## NbRu2Al(110) surface (P4/mmm), 8.8 Å film
PBE results
density of states N(E) averaged over approximately EF ± 0.2 eV: 0.570 states/eV per atom

## CsCl-type GaCo(110) surface, 16.3 Å film
PBE results
density of states N(E) averaged over approximately EF ± 0.2 eV: 0.605 states/eV per atom

## TiPtSi2 (Pmn2_1)
PBEsol results
density of states N(E) averaged over approximately EF ± 0.2 eV: 0.357 states/eV per atom

## PtNiS2 (R3m), 2D slab, 1 layer
LDA (VWN) results
density of states N(E) averaged over approximately EF ± 0.2 eV: 0.607 states/eV per atom